DFT results

Sn2NTe [Pmm2] by DFT-PBE → electronic DOS in a window of about ±0.2 eV centered on the Fermi energy 0.383 states/eV per atom
GeS, sheet by DFT-PBEsol → in-plane ⟨Y_2D⟩ 37.41 N/m
orthorhombic BaCaRu₂O₆ [Imm2] by AM05 → magnetic moment per atom 0.3 μB/atom
tetragonal In₂GaAsN₄ [I4̄] by SevenNet-l3i5 (machine-learned potential) (remark: without LO-TO splitting) → maximum zone-center phonon frequency (no LO-TO splitting) 561 1/cm